First-principles data

Formula	Symmetry	Functional	GH [GPa]	Aggregate Young's modulus Y (VRH) [GPa]	Poisson's ratio (Voigt–Reuss–Hill average)	Polycrystalline longitudinal elastic wave velocity vl [km s⁻¹]	Isotropic aggregate VS [km s⁻¹]
trititanium tetranitride	C2/m, No. 12	GGA-PBEsol	141.7	351.2	0.240	9.549	5.587